DFT results

TiPtRu2 (P4/mmm), same cell size and shape as TiPtNi2 / HSE06 / density of states within about 0.2 eV of the Fermi level 0.700 states/eV per atom / mean Fermi velocity 5.572 10⁵ m/s
Eu4Sb2O (I4/mmm) / PBEsol+SOC / density of states within about 0.2 eV of the Fermi level 1.643 states/eV per atom / largest spin moment on one atom 6.595 μB / largest orbital moment on one atom, in size 0.288 μB
Nb5Ga (P2/m), under uniaxial strain of +1.5% in the [100] direction, other dimensions fixed / PBEsol (remark: doubtful: it relaxed to a cell whose proportions differ from the given one's by over 8%) / density of states within about 0.2 eV of the Fermi level 0.859 states/eV per atom / energy relative to the unstrained cell 2.759 meV/atom / uniaxial stress, positive in tension 3.463 GPa
NiAu3 (P4/mmm) / AM05 / density of states within about 0.2 eV of the Fermi level 0.530 states/eV per atom / mean Fermi velocity 5.388 10⁵ m/s
AuInSn (P4_2/mmc) / r2SCAN+D3(BJ)+SOC / density of states within about 0.2 eV of the Fermi level 0.310 states/eV per atom
SrAg5 (F-43m), on the lattice of CaAg5 / PBEsol / density of states within about 0.2 eV of the Fermi level 0.501 states/eV per atom
Rh2In2Sn (P-3m1) / HSEsol / density of states within about 0.2 eV of the Fermi level 0.328 states/eV per atom / shear modulus (Hill average) 61.25 GPa / Young's modulus (Hill average) 161.8 GPa / elastic constant C11 228.6 GPa / elastic constant C12 115.6 GPa / elastic constant C13 102.7 GPa
HfTiMoCo (P4mm), same cell size and shape as HfTiMoPt / PBEsol / density of states within about 0.2 eV of the Fermi level 0.984 states/eV per atom / mean Fermi velocity 3.146 10⁵ m/s / spin polarisation near the Fermi level -7.24 % / largest spin moment on one atom 0.563 μB